{"formula": "NaNbMo2S6", "sg": "P-3", "case": "(0001) surface, against: TiO2", "xc": "band alignment (HSE06, as a correction to r2SCAN+rVV10)", "ΔEc vs rutile TiO2 (HSE06, most stable face) [eV]": 0.08, "VBO relative to rutile TiO2 (HSE06, positive for a VBM below that of the rutile) [eV]": -2.44, "HSE06 minimum band offset relative to rutile TiO2 [eV]": -2.44}
{"formula": "ordered CdSiSb0.5As1.5", "sg": "C2", "case": "(110) facet, against: TiO2", "xc": "band alignment (HSE06, as a correction to r2SCAN+rVV10)", "ΔEc vs rutile TiO2 (HSE06, most stable face) [eV]": 0.91, "VBO relative to rutile TiO2 (HSE06, positive for a VBM below that of the rutile) [eV]": -3.17, "HSE06 minimum band offset relative to rutile TiO2 [eV]": -3.17}